{"formula": "reaction CHF₂OCH₃(g) + e⁻ → CH₃OCF₂(g) + H⁻(g)", "case": "parent molecule: difluoromethyl methyl ether", "xc": "ωB97M-V//ωB97X-D3(BJ)", "remark": "not checked against measurements", "thermochemical reaction threshold ΔE(0 K) [eV]": 3.64}